First-principles data

## triclinic molybdenum nitride trichloride (P-1, #2), 2D form, 1-layer slab
HISS results
calculated smallest valence-to-conduction band gap at the same k-point: 3.346 eV

## hexagonal Ag6BaSr2 (P6/mmm, #191), (10-10) surface, 21.4 Å slab
DFT-LDA results
work function: 3.17 eV

## triclinic Cl4NV (P-1, #2), O(N), 1 in every 6 substituted
r2SCAN+rVV10 results
total spin magnetic moment of the cell: 1 Bohr magnetons

## trigonal O6PbRaTe (P312, #149)
PET-MAD-S 1.6 (machine-learned potential) results
Voigt–Reuss–Hill shear modulus: 37.12 GPa
Hill-averaged Young's modulus: 95.77 GPa
elastic tensor component C11: 161.2 GPa
elastic tensor component C12: 82.09 GPa
elastic tensor component C13: 44.57 GPa
elastic tensor component C33: 80.44 GPa